Si2N2O (space group Cmc21), O on N's site next to a vacancy of Si, charge -2, spin 1/2, about C1 symmetry by r²SCAN on HSE06 geometries => net spin on all the N atoms 0.96 electrons, net spin on all the O atoms 0.01 electrons, net spin on all the Si atoms 0.03 electrons
alpha-quartz SiO2 (space group P3221), interstitial N, charge -2, spin 1/2, about C1 symmetry by DFT-HSE06 (remark: this charge is never the stable one) => net spin on all the N atoms 0.72 electrons, net spin on all the O atoms 0.29 electrons, net spin on all the Si atoms 0.00 electrons
beta-Si3N4 (space group P63/m), O on N's site, charge -2, spin 1/2, on the N site with 3 Si at a mean 1.74 Å, about C1 symmetry by PBEsol on HSE06 geometries (remark: this charge is never the stable one) => net spin on all the N atoms 0.28 electrons, net spin on all the O atoms 0.05 electrons, net spin on all the Si atoms 0.67 electrons
m-ZrO$_2$, N interstitial (N$_{\mathrm{i}}$), q = 0, S = 1/2, approximately C1 symmetry by r²SCAN on HSE06 geometries (remark: this charge is never the stable one) => net spin on all the N atoms 0.68 electrons, net spin on all the O atoms 0.33 electrons, net spin on all the Zr atoms -0.01 electrons